DFT results

[r2SCAN+rVV10] zincblende gallium(III) antimonide(110) surface: surface energy = 0.69 J/m2
[r2SCAN+rVV10] Cd1 O3 Zn2(010) surface [#36]: surface energy = 1.21 J/m2
[r2SCAN meta-GGA] B2 Ru2 Sr1(101) surface [#70]: surface energy = 1.41 J/m2
[r2SCAN meta-GGA] Ba1 Ge1 O6 Te1(0001) surface [#188]: surface energy = 0.95 J/m2
[r2SCAN meta-GGA] YMn7O12 [Im-3], (310) surface: surface energy = 1.39 J/m2
[r2SCAN meta-GGA] Hg1 Mg1 Nd1(11-20) surface [#189]: surface energy = 0.99 J/m2
[r2SCAN meta-GGA] Hf3SnO8 [P1], (11-1) surface: surface energy = 1.38 J/m2
[r2SCAN meta-GGA] Mg5 Zn6(01-11) surface [#156]: surface energy = 0.89 J/m2
[r2SCAN meta-GGA] Co3 Ga1 Mn2(100) surface [#65]: surface energy = 2.14 J/m2
[r2SCAN meta-GGA] Ag2 Y1 Zn3(11-20) surface [#191]: surface energy = 1.16 J/m2
[r2SCAN meta-GGA] galena (lead sulphide), (210)-oriented surface: surface energy = 0.28 J/m2
[r2SCAN+rVV10] As1 Te1 Zr1(011) surface [#71]: surface energy = 0.54 J/m2
[r2SCAN meta-GGA] Nb2 Pd1 Ta1(001) surface [#65]: surface energy = 1.85 J/m2
[r2SCAN meta-GGA] lead hexafluorozirconate(11-1) surface [#12]: surface energy = 0.41 J/m2
[r2SCAN+rVV10] dehydroxylated pyrophyllite (Al2Si4O11) [#2], (001)-oriented surface: surface energy = 0.12 J/m2
[r2SCAN meta-GGA] LiNiSnO4 [Imma], (101) surface: surface energy = 0.96 J/m2
[r2SCAN+rVV10] MgAgAs-type LuPtSb(210) surface: surface energy = 1.63 J/m2
[r2SCAN meta-GGA] Ca17 O27 Sn1 Sr9(11-20) surface [#160]: surface energy = 1.04 J/m2
[r2SCAN+rVV10] Cl7 Cs1 Mo3(0001) surface [#163]: surface energy = 0.22 J/m2
[r2SCAN meta-GGA] Na1 Ni4 Zn8(111) surface [#139], non-spin-polarized: surface energy = 1.33 J/m2
[r2SCAN meta-GGA] YPd5Al2 [I4/mmm], (001) surface: surface energy = 1.62 J/m2
[r2SCAN meta-GGA] magnesium hafnate(11-20) surface [#161], alternate slab termination: surface energy = 1.83 J/m2
[r2SCAN meta-GGA] Mg3ZnTe4 [P-43m], (100) surface: surface energy = 0.53 J/m2
[r2SCAN meta-GGA] gadolinium orthoaluminate perovskite(121) surface: surface energy = 1.58 J/m2